beta1-K2ThF6: theory against experiment

Density. Calculations give 5.06 g/cm³ with r2SCAN+rVV10, 5 g/cm³ with r2SCAN0, 4.95 g/cm³ with r2SCAN, 4.84 g/cm³ with PBE0, 4.983 g/cm³ with PBEsol and 4.84 g/cm³ with HSE06. Measurements give 4910 kg/m³, or 4.91 g/cm³ (hexagonal).

Lattice constant c. Calculations give 3.818 Å with r2SCAN, 3.799 Å with PBEsol and 3.829 Å with HSE06. In the lab it is 3.82 Å (β1) and 3.815 Å (β1, hexagonal).

Lattice constant a. Calculations give 6.561 Å with r2SCAN, 6.624 Å with HSE06 and 6.555 Å with PBEsol. In the lab it is 6.579 Å (β1), 6.565 Å (β1, hexagonal) and 6.58 Å (β1).